Calculated properties

Q: What does DFT-HSE06 give for the point defect $\mathrm{F_{O}}$ in theta-Al$_{2}$O$_{3}$ (on the O site with 3 Al neighbours at a mean 1.79 Å, net spin 1 μB at charge 0 and 0 μB at charge -1, in a metastable form at charge -1) (remark: one charge is never the lowest (negative U))?
A: The mass-weighted displacement ΔQ between charge states 0 and -1 is 2.90 amu^½ Å and the ΔR$_{max}$ between charge states 0 and -1 is 0.47 Å.

Task: estimate the DD-PBE0 on HSE06 geometries result for Al on Hf's site next to Ti on Hf's site in HfZrO4 (space group Pc) (polar orthorhombic phase, Hf and Zr in alternate (001) planes, charge -2, spin 1/2, about C1 symmetry).
Answer: sum of Al atomic spin populations 0.00 electrons, sum of Hf atomic spin populations 0.01 electrons, sum of O atomic spin populations 0.08 electrons, sum of Ti atomic spin populations 0.89 electrons and sum of Zr atomic spin populations 0.02 electrons

Q: What does DFT-PBEsol give for $\mathrm{W_{Ni}}$-$\mathrm{V_{Ni}}$ in Ni (in the lowest form on its migration path) (remark: the same calculation in RPBE missed its lab check)?
A: The trace of the relaxation volume tensor is 1.0 Å^3.

Q: What does CCSD(T)//ωB97X-D3(BJ) give for the gas-phase dissociative electron attachment e⁻ + SbH2(OtBu) → SbH(OtBu)⁻ + H (remark: not checked against measurements)?
A: The thermochemical threshold at 0 K is 1.43 eV.

Q: What does r²SCAN+rVV10 give for a gain peak (mostly the Si-H stretch of SiH bonded to three Si; the lower in wavenumber of 2 such) in the infrared difference spectrum (after less before, reacting groups only, field normal to the surface, 20 cm-1 line width) of the step Ga(CH3)3(g) → Ga(CH3)2* + CH3* (at two bonded surface atoms (bare Si and bare Si)) on Si(110) slab with H atoms on the remaining surface sites (1.3 nm² cell) (remark: not checked against measurements; the product may have lower forms)?
A: The IR intensity increase ΔI per cell, as one line of the same peak height is 12 km/mol.

Task: estimate the PBEsol ΔSCF on HSE06 geometries result for a Hf atom (bonded to 5 O at 1.95 to 2.12 Å; 2.1 Å from the defect's centre; 1.7 Å into the monoclinic HfO2 from the interface) at an O vacancy (charge +2; 0.8 Å into the monoclinic HfO2 from the interface) in a stack of (001)-oriented monoclinic HfO$_{2}$ on amorphous SiO$_{2}$ (remark: atoms' shifts narrowly missed their lab check; one small model of the interface; the frozen core made Hf's shifts 21% too large in test molecules).
Answer: Hf 4f ΔBE, final-state part (ref. mean line inside defect-free m-HfO$_{2}$) 0.09 eV

Q: What does LDA on PBEsol geometries give for Ti randomly substituted for Al in tetragonal Al$_{3}$Ti (space group I4/mmm, No. 139) (D022 structure, 3.1 per 100 lattice sites, or 4% of the Al sites, begun with parallel moments) (remark: relaxed without spin)?
A: The average magnitude of the atomic magnetic moments is 0.00 μB and the largest absolute magnetic moment on any atom is 0.00 μB.

Task: estimate the DFT-r2SCAN result for $\mathrm{Ge_{Zr}}$-$\mathrm{N_{O}}$ in baddeleyite (ZrO$_{2}$) (in its lowest form at each charge) (remark: not checked against measurements).
Answer: lowest principal value of the elastic dipole tensor for q = +1, E$_{F}$ = E$_{VBM}$ (positive = expansive) -4.4 eV, intermediate principal value of the elastic dipole tensor (positive = expansive) for charge state +1, Fermi level at the VBM -2.5 eV and largest principal value of the elastic dipole tensor in charge state +1 with the Fermi level at the VBM (positive for lattice expansion) 2.4 eV

Q: What does DFT-PBEsol give for Cu diffusion along the Σ9 (221)[1-10] symmetric tilt grain boundary in fcc Rh (remark: the same calculation in r2SCAN missed its lab check)?
A: The ΔE$_{seg}$ (reference: most stable solute site in bulk Rh, negative = segregation favored) is -0.14 eV.

Q: What does DFT-r2SCAN give for the bound O–vacancy pair, with the vacancy on the C site, in trigonal W$_{2}$C (space group P-31m, No. 162) (the lowest of the inequivalent C sites, O next to 4 W and 2 C)?
A: The q$_{Bader}$(O) is -1.25 e and the V$_{Bader}$(O) is 8.1 Å^3.

Q: What does DFT-r2SCAN give for a Zn atom (bonded to 4 O; 2.33 Å from the defect) at an O vacancy (charge +2; the missing O was bonded to 1 Ga and 3 Zn; nearest metals Zn at 2.3 Å, Zn at 2.4 Å, Zn at 2.7 Å, Ga at 3.0 Å and Ga at 3.5 Å) in a-Ga-Zn-O (cation ratio Ga:Zn = 1:2) (remark: not checked against measurements; a learned potential made the glass; without the cell's charged background, about 0.2 eV higher per unit of positive charge; with the core hole its sign may differ)?
A: The initial-state ΔBE(Zn 1s) vs. the Zn mean in the defect-free film is 0.29 eV and the initial-state chemical shift of the Zn 1s XPS binding energy from the same atom's defect-free value is -0.43 eV.

Task: estimate the r²SCAN-D4//ωB97X-D3(BJ) result for the gas-phase ligand exchange SnCl2 + Al(C2H5)3 → Sn(C2H5)Cl + Al(C2H5)2Cl (remark: not checked against measurements).
Answer: enthalpy change from reactants to products at 298 K -18.1 kJ mol⁻¹

Task: estimate the DFT-r2SCAN result for a Zr atom (bonded to 4 O at 2.08 to 2.23 Å, 1 H at 2.17 Å and 1 Ti at 3.06 Å; bonded to the added H; 2.8 Å into the orthorhombic Hf0.5Zr0.5O2 from the electrode's outer plane that the polarization points towards) at interstitial H (1.8 Å into the orthorhombic Hf0.5Zr0.5O2 from the electrode's outer plane that the polarization points towards) in a stack of orthorhombic Hf0.5Zr0.5O2 between TiN(111) electrodes (remark: one small model of the interface; the stack's own moments are left out).
Answer: net atomic charge of Zr from Bader analysis of the ground state 1.78 e and number of screening electrons drawn onto the core-hole atom in states within roughly 1 eV of the Fermi energy 1.04

Q: What does PBE0-D3(BJ)/SMD//B3LYP-D4 give for HF$_{2}$⁻-induced rupture of the Ge–Ge bond in the model germanium cluster GeH$_{2}$(OH)-GeH$_{3}$ in water with NH$_{4}$⁺ present (3 further explicit waters, etchant at 1 mol/L, its parts already together, direct path with no adduct) (remark: this method missed its lab check; the change with temperature is unreliable; ωB97M-V's barriers for Ge and SiGe are far above those from measured etch rates)?
A: The log10 of the per-bond transition state theory rate in s⁻¹ at 80 °C with 1 M preformed etchant complex is -8.0.

Task: estimate the r²SCAN + T-matrix result for the point defect $\mathrm{Mn_{Hf}}$ in m-HfO$_{2}$ (charge -2, 5 unpaired electrons) (remark: not checked against measurements; the defect's scattering is probably a little low; a charged defect's resonance can depend on the cell's size; leaves out scattering by the defect's spin or reorientation; the host's anharmonic force constants fit less well than usual).
Answer: lowest frequency of resonant phonon scattering, identified from phase shifts, sharp or broad 4.3 THz

Task: estimate the r²SCAN with semicore states result for an O atom (bonded to 1 In and 2 Ga at 1.84 to 2.14 Å) (the higher in coupling of 2 such) in a-In-Ga-O (cation ratio In:Ga = 1:5) (defect-free, quenched sample 3) (remark: such values missed their lab check; a learned potential made the glass).
Answer: oxygen-17 quadrupolar coupling C_Q 5.88 MHz